Computed values

[HSE06+SOC] CdTe/Cd0.1875Mg0.8125Te on Hg0.5Mg0.5Te(001): conduction band offset of Cd0.1875Mg0.8125Te with respect to CdTe = 0.750 eV, valence band offset of CdTe with respect to Cd0.1875Mg0.8125Te = 0.558 eV, calculated band gap Eg of CdTe = 1.26 eV, calculated band gap Eg of Cd0.1875Mg0.8125Te = 2.57 eV
[HSE06+SOC] junction between Ga0.625Al0.375Sb and InSb0.0625As0.9375, pseudomorphic on In0.9375Al0.0625As(001): conduction band offset of InSb0.0625As0.9375 with respect to Ga0.625Al0.375Sb = -1.22 eV, valence band offset of Ga0.625Al0.375Sb with respect to InSb0.0625As0.9375 = 0.380 eV, calculated band gap Eg of Ga0.625Al0.375Sb = 1.05 eV, calculated band gap Eg of InSb0.0625As0.9375 = 0.215 eV
[HSE06+SOC] GaAs/AlP on GaAs0.5P0.5(001): conduction band offset of AlP with respect to GaAs = -0.468 eV, valence band offset of GaAs with respect to AlP = 1.16 eV, calculated band gap Eg of GaAs = 1.41 eV, calculated band gap Eg of AlP = 2.10 eV
[HSE06+SOC] junction between AlAs and AlSb0.5As0.5, pseudomorphic on AlAs0.75Sb0.25(001): conduction band offset of AlSb0.5As0.5 with respect to AlAs = 0.188 eV, valence band offset of AlAs with respect to AlSb0.5As0.5 = -0.563 eV, calculated band gap Eg of AlAs = 1.79 eV, calculated band gap Eg of AlSb0.5As0.5 = 1.42 eV
[HSE06+SOC] junction between ZnSe0.6875S0.3125 and Ga0.375In0.625P, pseudomorphic on Ge(110) (remark: this method failed a lab check: barrier for electrons): conduction band offset of Ga0.375In0.625P with respect to ZnSe0.6875S0.3125 = 0.0127 eV
[a dielectric-dependent hybrid+SOC] junction between KTaO3 and Bi0.5La0.5AlO3, pseudomorphic on NaTaO3(001) (remark: this method failed a lab check: barrier for electrons): conduction band offset of Bi0.5La0.5AlO3 with respect to KTaO3 = 1.14 eV
[a dielectric-dependent hybrid+SOC] junction between β-Ga1.5In0.5O3 and β-Ga1.75In0.25O3, pseudomorphic on β-Ga1.5In0.5O3(001): conduction band offset of β-Ga1.75In0.25O3 with respect to β-Ga1.5In0.5O3 = 0.0682 eV, calculated band gap Eg of β-Ga1.5In0.5O3 = 4.40 eV, calculated band gap Eg of β-Ga1.75In0.25O3 = 4.50 eV
[HSE06+SOC] junction between Ge and ZnS0.125Se0.8125Te0.0625, pseudomorphic on Ge(110) (remark: this method failed a lab check: barrier for electrons): conduction band offset of ZnS0.125Se0.8125Te0.0625 with respect to Ge = 0.0357 eV
[HSE06+SOC] junction between GaSb0.625As0.375 and Ga0.3125In0.6875As, pseudomorphic on GaSb0.625As0.375(001): conduction band offset of Ga0.3125In0.6875As with respect to GaSb0.625As0.375 = -0.580 eV, valence band offset of GaSb0.625As0.375 with respect to Ga0.3125In0.6875As = 0.425 eV, calculated band gap Eg of GaSb0.625As0.375 = 0.616 eV, calculated band gap Eg of Ga0.3125In0.6875As = 0.461 eV
[HSE06+SOC] junction between GaSb and InSb0.0625As0.9375, pseudomorphic on Al0.3125Ga0.6875Sb(110): conduction band offset of InSb0.0625As0.9375 with respect to GaSb = -0.892 eV, valence band offset of GaSb with respect to InSb0.0625As0.9375 = 0.528 eV, calculated band gap Eg of GaSb = 0.549 eV, calculated band gap Eg of InSb0.0625As0.9375 = 0.185 eV
[HSE06+SOC] junction between Al0.4375In0.5625P and GaAs, pseudomorphic on GaAs(110): conduction band offset of GaAs with respect to Al0.4375In0.5625P = -0.130 eV, valence band offset of Al0.4375In0.5625P with respect to GaAs = -0.669 eV, calculated band gap Eg of Al0.4375In0.5625P = 2.10 eV, calculated band gap Eg of GaAs = 1.30 eV
[HSE06+SOC] junction between Al0.875In0.125N and GaN, pseudomorphic on Al0.0625Ga0.9375N(0001): conduction band offset of GaN with respect to Al0.875In0.125N = -0.649 eV, calculated band gap Eg of Al0.875In0.125N = 4.35 eV, calculated band gap Eg of GaN = 3.23 eV
[HSE06+SOC] junction between Cd0.625Zn0.375S and AlSb0.25P0.75, pseudomorphic on GaAs(110) (remark: this method failed a lab check: barrier for electrons): conduction band offset of AlSb0.25P0.75 with respect to Cd0.625Zn0.375S = 0.408 eV
[HSE06+SOC] Zn0.25Mg0.75S/ZnS0.4375Se0.5625 on Zn0.6875Cd0.3125S(001): conduction band offset of ZnS0.4375Se0.5625 with respect to Zn0.25Mg0.75S = -0.265 eV, valence band offset of Zn0.25Mg0.75S with respect to ZnS0.4375Se0.5625 = -1.18 eV, calculated band gap Eg of Zn0.25Mg0.75S = 4.14 eV, calculated band gap Eg of ZnS0.4375Se0.5625 = 2.69 eV
[HSE06+SOC] junction between Ga0.1875In0.8125As and Al0.1875In0.8125P, pseudomorphic on InP(001): conduction band offset of Al0.1875In0.8125P with respect to Ga0.1875In0.8125As = 0.674 eV, valence band offset of Ga0.1875In0.8125As with respect to Al0.1875In0.8125P = 0.580 eV, calculated band gap Eg of Ga0.1875In0.8125As = 0.421 eV, calculated band gap Eg of Al0.1875In0.8125P = 1.68 eV
[HSE06+SOC] Al0.3125Ga0.6875Sb/AlSb on GaSb(001): conduction band offset of AlSb with respect to Al0.3125Ga0.6875Sb = 0.163 eV, valence band offset of Al0.3125Ga0.6875Sb with respect to AlSb = 0.309 eV, calculated band gap Eg of Al0.3125Ga0.6875Sb = 0.984 eV, calculated band gap Eg of AlSb = 1.46 eV